Task: estimate the r2SCAN result for MoAg in Cmmm (-2.4% biaxial strain in the (100) plane).
Answer: lattice constant a 3.517 Å, lattice constant b 3.972 Å, lattice constant c 4.599 Å, density 10.54 g/cm³, mean distance to the nearest neighbour 2.653 Å and shortest distance from Mo to its first shell of neighbours 2.653 Å

Q: What does PBE give for tetragonal HgInGaTe4 in I-4?
A: The volume is 35.9 Å³/atom.